Mg8Pt4B [Fd-3m] by r2SCAN -> average linear thermal expansivity at T = 300 K 11.0 ppm/°C, mean coefficient of linear thermal expansion from 300 to 1000 K 11.9 ppm/°C, fully quasi-harmonic thermal expansion coefficient at 300 K 11.6 ppm/°C, Gruneisen constant at 300 K 1.41, isochoric temperature derivative of pressure at 300 K 3.0 MPa/K, ZPE-induced relative change in equilibrium volume 0.57 % of volume